Computed values

We ran r2SCAN+D3(BJ)-ATM on La6Ag3Au in Amm2 and found that its energy of formation is -0.31 eV/atom.
When a neutral V-on-Ti antisite in TiNbV4 in F-43m (24-atom cell, from the pure elements) is calculated with DFT (PBEsol), the defect formation energy is 0.24 eV.